Calculated properties

- RhSi (Pnma), Ar trapped at a vacancy of Si: PBEsol on rescaled r2SCAN geometries (remark: not checked against measurements; the small cell strains the interstitial, raising its energy) base-10 logarithm of the number of vacancies per host atom needed to bind half of the argon atoms at 100 °C -63.8, base-10 logarithm of the number of vacancies per host atom needed to bind half of the argon atoms at 400 °C -35.5, base-10 logarithm of the number of vacancies per host atom needed to bind half of the argon atoms at 800 °C -22.4